Calculated properties

Cs2PbSn2Te4 (space group C2/m) | PBEsol | bulk modulus B_0 20 GPa
Fe2Co3, (0001) film, about 10 Å thick ({111} on the underlying cubic axes), with Ru for the outermost Fe | r²SCAN | average DOS within approximately ±0.2 eV of the Fermi level 1.011 states/eV per atom | spin polarisation near the Fermi level -18.17 % | highest spin magnetic moment among all atomic sites 1.906 μB
NbSi2 (space group P3_112), W-for-Nb substitution, 1 in 9 | LDA | average DOS within approximately ±0.4 eV of the Fermi level 0.322 states/eV per atom
Hf2Zr2NbS10 (space group P3m1), neutral vacancy on the S sublattice (site 8 of 10), 45-atom cell | r2SCAN+D3(BJ) | mean outward displacement of first-shell atoms from the defect site 0.295 Å | largest displacement of a host atom 0.313 Å